{"formula": "LiNi2Si", "sg": "Fm-3m", "case": "r2SCAN lattice parameters and atomic positions", "xc": "LAK", "ballistic conductance per unit area across the (001) plane [×10¹⁵ S/m²]": 1.13, "ballistic conductance per unit area across the (110) plane [×10¹⁵ S/m²]": 1.17, "ballistic conductance per unit area across the (111) plane [×10¹⁵ S/m²]": 1.22}
{"formula": "Rh5Si3", "sg": "Pbam", "case": "r²SCAN geometry, c < a < b setting", "xc": "LAK", "ballistic conductance per unit area across the (001) plane [×10¹⁵ S/m²]": 0.435, "ballistic conductance per unit area across the (100) plane [×10¹⁵ S/m²]": 0.443, "ballistic conductance per unit area across the (010) plane [×10¹⁵ S/m²]": 0.320, "ballistic conductance per unit area across the (110) plane [×10¹⁵ S/m²]": 0.412, "ballistic conductance per unit area across the (101) plane [×10¹⁵ S/m²]": 0.434, "ballistic conductance per unit area across the (011) plane [×10¹⁵ S/m²]": 0.427}
{"formula": "ScNi", "sg": "Pm-3m", "case": "r2SCAN lattice parameters and atomic positions", "xc": "DFT-HSE06", "ballistic conductance per unit area across the (001) plane [×10¹⁵ S/m²]": 0.923, "ballistic conductance per unit area across the (110) plane [×10¹⁵ S/m²]": 1.05, "ballistic conductance per unit area across the (111) plane [×10¹⁵ S/m²]": 1.11}
{"formula": "SrPd2P2", "sg": "I4/mmm", "case": "r2SCAN lattice parameters and atomic positions", "xc": "DFT-r2SCAN", "ballistic conductance per unit area across the (001) plane [×10¹⁵ S/m²]": 0.637, "ballistic conductance per unit area across the (100) plane [×10¹⁵ S/m²]": 0.478, "ballistic conductance per unit area across the (110) plane [×10¹⁵ S/m²]": 0.483, "ballistic conductance per unit area across the (101) plane [×10¹⁵ S/m²]": 0.515, "ballistic conductance per unit area across the (111) plane [×10¹⁵ S/m²]": 0.498}
{"formula": "LaPd", "sg": "Cmcm", "case": "r2SCAN-optimized geometry with lattice parameters a < c < b", "xc": "r2SCAN with spin–orbit coupling", "ballistic conductance per unit area across the (001) plane [×10¹⁵ S/m²]": 0.716, "ballistic conductance per unit area across the (100) plane [×10¹⁵ S/m²]": 0.547, "ballistic conductance per unit area across the (010) plane [×10¹⁵ S/m²]": 0.495, "ballistic conductance per unit area across the (110) plane [×10¹⁵ S/m²]": 0.559, "ballistic conductance per unit area across the (101) plane [×10¹⁵ S/m²]": 0.669, "ballistic conductance per unit area across the (011) plane [×10¹⁵ S/m²]": 0.682}
{"formula": "SrIrGe3", "sg": "I4mm", "case": "r2SCAN lattice parameters and atomic positions", "xc": "LAK", "ballistic conductance per unit area across the (001) plane [×10¹⁵ S/m²]": 0.450, "ballistic conductance per unit area across the (100) plane [×10¹⁵ S/m²]": 0.327, "ballistic conductance per unit area across the (110) plane [×10¹⁵ S/m²]": 0.321, "ballistic conductance per unit area across the (101) plane [×10¹⁵ S/m²]": 0.367, "ballistic conductance per unit area across the (111) plane [×10¹⁵ S/m²]": 0.341}
{"formula": "HfP2", "sg": "Pnma", "case": "structure optimized with r2SCAN, axes chosen so that c > a > b", "xc": "r2SCAN with spin–orbit coupling", "ballistic conductance per unit area across the (111) plane [×10¹⁵ S/m²]": 0.128}
{"formula": "Pd3Bi", "sg": "Pmma", "case": "r2SCAN-optimized geometry, lattice parameters a > b > c", "xc": "LAK", "ballistic conductance per unit area across the (001) plane [×10¹⁵ S/m²]": 0.471, "ballistic conductance per unit area across the (100) plane [×10¹⁵ S/m²]": 0.368, "ballistic conductance per unit area across the (010) plane [×10¹⁵ S/m²]": 0.345, "ballistic conductance per unit area across the (110) plane [×10¹⁵ S/m²]": 0.353, "ballistic conductance per unit area across the (101) plane [×10¹⁵ S/m²]": 0.462, "ballistic conductance per unit area across the (011) plane [×10¹⁵ S/m²]": 0.415}